Within r2SCAN, B1 FNa (element: Na) is found to have an average binding energy of interstitial Na of -0.50 eV atom⁻¹, a mean sodium intercalation potential of -0.50 V, a volume expansion upon Na insertion of 194.2 % and an E<sub>hull</sub> of the Na-filled phase (that phase excluded from the hull) of 165 meV atom⁻¹.